Simulation summary

Within r2SCAN+U, NbULiO6 in #14 is found to have a net spin moment of 0.0 μ_B/atom.

Chevrel-phase Mo6HgSe8 was studied in DFT-r2SCAN (remark: the magnetic order is undecided), where its net spin moment equals 0.1 μ_B/atom.

WHoC2 in #62 was studied in DFT-PBE (remark: 4f moments left out), where its net spin moment equals 0.0 μ_B/atom.

Within r2SCAN+U, perovskite VRbF3 is found to have a net spin moment of 0.0 μ_B/atom.

Ga2Rh2TcLa in #65 was studied in DFT-r2SCAN, where its net spin moment equals 0.2 μ_B/atom.

Within DFT-PBE, delta-MoN in #186 is found to have a net spin moment of 0.0 μ_B/atom.

Within r2SCAN+rVV10, AgCsBTe2 in #21 is found to have a net spin moment of 0.0 μ_B/atom.

Within r2SCAN+rVV10, SrBaI4 in #74 is found to have a net spin moment of 0.0 μ_B/atom.

Within r2SCAN+U, Fe7O9 in C2/m is found to have a net spin moment of 0.0 μ_B/atom.

Fe3Mn3Si2 in #229 was studied in DFT-PBE, where its net spin moment equals 1.4 μ_B/atom.

NiPb2Bi4 in I4/mmm was studied in DFT-r2SCAN, where its net spin moment equals 0.0 μ_B/atom.

TiHf2YN4 in #194 was studied in DFT-r2SCAN, where its net spin moment equals 0.0 μ_B/atom.

Ru2SrO6 in #12 was studied in DFT-r2SCAN, where its net spin moment equals 0.0 μ_B/atom.

OsLa3I3 in #11 was studied in DFT-PBE, where its net spin moment equals 0.0 μ_B/atom.

Within DFT-r2SCAN, Eu2RhH5 in I4mm is found to have a net spin moment of 1.8 μ_B/atom.

Within DFT-r2SCAN, AlNaGe2As4 in #82 is found to have a net spin moment of 0.0 μ_B/atom.

Mn2MoCl7 in C2 was studied in r2SCAN+rVV10, where its net spin moment equals 0.7 μ_B/atom.

Within DFT-PBE, SnPt3Ni4V2 in #12 is found to have a net spin moment of 0.0 μ_B/atom.

LuBN2 in #167 was studied in r2SCAN+rVV10, where its net spin moment equals 0.0 μ_B/atom.

BiK2TeO6 in #225 was studied in DFT-r2SCAN, where its net spin moment equals 0.0 μ_B/atom.

TlSbO3 in #57 was studied in r2SCAN+rVV10, where its net spin moment equals 0.0 μ_B/atom.

Nb4Ag2O11 in #8 was studied in DFT-r2SCAN, where its net spin moment equals 0.0 μ_B/atom.

Ag3VS4 in P-43m was studied in DFT-PBE, where its net spin moment equals 0.0 μ_B/atom.

WB3P5 in #156 was studied in DFT-r2SCAN, where its net spin moment equals 0.0 μ_B/atom.

Within DFT-r2SCAN, ZnPt3Y2 in #11 is found to have a net spin moment of 0.0 μ_B/atom.

Within DFT-r2SCAN, GaIn4Ni3 in #166 is found to have a net spin moment of 0.0 μ_B/atom.

BaSO4 in Cmcm was studied in DFT-PBE, where its net spin moment equals 0.0 μ_B/atom.

In3Zn2CuLu3 in #189 was studied in DFT-r2SCAN, where its net spin moment equals 0.0 μ_B/atom.

Cs2Li3InS4 in I-42d was studied in DFT-r2SCAN, where its net spin moment equals 0.0 μ_B/atom.

Within r2SCAN+rVV10, CdMg4S5 in #87 is found to have a net spin moment of 0.0 μ_B/atom.

Within DFT-HSE06, Hg2SiO4 in #88 is found to have a net spin moment of 0.0 μ_B/atom.

RuCa2H6 in #225 was studied in DFT-r2SCAN, where its net spin moment equals 0.0 μ_B/atom.